DFT results

GGA-PBEsol predicts that cubic Ge3C5 in P-43m, cubic has a ΔE_f of 0.7 eV/atom.
GGA-PBE gives CdAg2Ge in Fm-3m a ΔE_f of 0.1 eV/atom.